DFT-r2SCAN run on magnesia (MgO) [Fm-3m, no. 225], in tension along [111], other stresses relaxed finished: stored elastic energy at 1% elongation = 1.1 meV per atom, stored elastic energy at 2.5% elongation = 6.5 meV per atom, stored elastic energy at 5% elongation = 25.7 meV per atom, stored elastic energy at 7.5% elongation = 57.0 meV per atom, stored elastic energy at 10% elongation = 99.9 meV per atom, stored elastic energy at 12.5% elongation = 153.5 meV per atom
DFT-r2SCAN run on strontium titanium oxide (SrTiO3) [Pm-3m, no. 221], cubic perovskite structure, in shear on (001) along [100], other stresses relaxed (remark: in r2SCAN the structure is unstable, or nearly so, even before it's strained) finished: elastic strain energy per atom at a shear strain of 1.4% = 0.9 meV per atom, elastic strain energy per atom at a shear strain of 3.5% = 5.6 meV per atom, elastic strain energy per atom at a shear strain of 7% = 22.4 meV per atom, elastic strain energy per atom at a shear strain of 10.5% = 50.7 meV per atom, elastic strain energy per atom at a shear strain of 14% = 90.6 meV per atom, elastic strain energy per atom at a shear strain of 17.5% = 142.3 meV per atom